Simulation summary

[r2SCAN] cubic Li₃Pb in #225: average DOS within approximately ±0.2 eV of the Fermi level = 0.311 states/eV per atom, mean Fermi velocity ⟨vF⟩ = 8.625 10⁵ m/s, isotropic shear modulus μ (Hill approximation) = 18.08 GPa, Hill-averaged Young's modulus = 44.30 GPa, second-order elastic constant C11 = 36.22 GPa, second-order elastic constant C12 = 22.17 GPa
[PBEsol] NbGa3 in I4/mmm, at 15 GPa: average DOS within approximately ±0.2 eV of the Fermi level = 0.141 states/eV per atom